| Formula | Symmetry | System | Method | Remark | Result | lab value |
|---|---|---|---|---|---|---|
| Mn4AsCl5 | C2/m, no. 12 | transition: Néel | r²SCAN+U+rVV10 fit to orders, mean field | - | molecular-field Néel point (fit to ordered spin states) 160 K | - |
| K2LaNbO4(O2) | P-421m, no. 113 | - | r²SCAN | - | E_f -2.55 eV per atom | - |
| CsAuS | Pnma, no. 62 | - | HSEsol | - | E_f -0.84 eV per atom | - |
| Hg7O6Cl2 | P-1, no. 2 | - | r²SCAN+D4 | - | mass density 9.19 g/cm³ | - |
| RbGd3O4F2 | P-3, no. 147 | - | r²SCAN+rVV10 | the magnetic order is undecided | maximum local moment m_max 6.89 μB; saturation magnetic polarisation Js 0.51 T; FM stabilisation energy against the most favourable competing order -2 meV per magnetic atom | - |
| zircon-type ScAsO4 | I41/amd | - | r²SCAN | - | average volume per atom 11.5 Å³ per atom | - |
| MgPd2Al | Fm-3m, no. 225 | NSP calculation | r²SCAN | - | shear modulus μ 45 GPa; Young's modulus (Y) 121 GPa | - |
| CrMoCl6 | R-3 | - | r²SCAN+U+rVV10 | - | E_f -1.28 eV per atom | - |
| Rb3GdCl6 | P21/c, no. 14 | - | r²SCAN+rVV10 | the magnetic order is undecided | net spin moment 0.70 μ_B/atom | - |
| Rb2Sr2Ir2O9 | P63/mmc, no. 194 | - | a learned potential, on a structure that the potential relaxed and DFT didn't | - | equilibrium volume V0 from ML force field relaxation only (no DFT relaxation) 15.65 Å³ per atom; MLFF formation energy E_form of the MLFF-optimised structure without DFT re-optimisation -1.650 eV per atom; energy relative to competing phases from a machine-learning potential, on a geometry optimized with the potential but not with DFT -5 meV atom⁻¹ | - |
| Ni3Ge(BO3)2(CO3)2 | R-3, no. 148 | - | r²SCAN | the magnetic order is undecided | maximum local moment m_max 1.68 μB; saturation magnetic polarisation Js 0.13 T; FM stabilisation energy against the most favourable competing order -4 meV per magnetic atom | - |
| Hg2Mn3O8 | C2/m, no. 12 | - | r²SCAN+U | - | net spin moment 0.00 μ_B/atom | - |
| NaBH4 | Cc | - | GGA-PBE | - | shear modulus μ 4.9 GPa | - |
| Mg3Ag | Pm-3m | - | r²SCAN | - | E_f -0.08 eV per atom | - |
| CdNpF6 | Fm-3m, no. 225 | - | r²SCAN | - | net spin moment 0.00 μ_B/atom | - |
| Sr4Zn2Sn3N8 | P-3m1, no. 164 | - | r²SCAN+rVV10 | - | mass density 6.62 g/cm³; signed distance to the hull of all other phases (positive above) 25 meV atom⁻¹; atomisation energy per atom 4.02 eV per atom | - |
| Ti2Fe3Al | P63/mmc, no. 194 | double counting: fixed, kelvin: 600 | PBEsol+DMFT at 600 K with a fixed double counting | - | DMFT magnetic-ion character of the band-edge states (lesser of the two edge values, 0 if there is no gap or a broad band defines it) 0.0 % | - |
| LiMnCrCl6 | R3, no. 146 | - | r²SCAN | - | average volume per atom 21.4 Å³ per atom | - |
| Na2In3 | P4132, no. 213 | - | r²SCAN | - | E_f -0.15 eV per atom | - |
| rock-salt NaF | Fm-3m, no. 225 | - | HSE | - | computed energy gap 8.64 eV | band gap 11.5 eV (approximate) |
| hexagonal Rb3Sb | P63/mmc, no. 194 | - | HSEsol | - | net spin moment 0.00 μ_B/atom | - |
| Cs5AuSn4 | I-4, no. 82 | NSP calculation | r²SCAN | - | E_f -0.37 eV per atom | - |
| TmPtTl | P-62m, no. 189 | - | GGA-PBE | - | E_f -0.77 eV per atom | - |
| KTiBi | P4/nmm, no. 129 | - | GGA-PBE | - | net spin moment 0.00 μ_B/atom | - |
| Se | R-3m, no. 166 | - | GGA-PBE | - | E_f 0.20 eV per atom | Se (amorphous, vitreous): formation enthalpy 5 kJ/mol (298 K, relative to gray Se) |
| RbNaLu2Se4 | R-3m, no. 166 | - | r²SCAN+rVV10 | - | E_f -1.95 eV per atom | - |
| LiEuOTe | P4/nmm | - | r²SCAN | - | average volume per atom 20.9 Å³ per atom | - |
| Ra2AcNbO6 | C2/m, no. 12 | - | HSE | - | computed energy gap 4.47 eV | - |
| FrLiMgI4 | I222, no. 23 | - | HSE | - | computed smallest direct band-gap energy Eg,dir 4.92 eV | - |
| FeVO2(OH)2 | Fdd2, no. 43 | - | HSE | - | net spin moment 0.00 μ_B/atom | - |
| MgBeH4 | Cmcm, no. 63 | - | r²SCANh | - | E_f -0.17 eV per atom | - |
| LiCo3Fe2O8 | R-3m, no. 166 | - | r²SCAN+U | - | average volume per atom 9.4 Å³ per atom | - |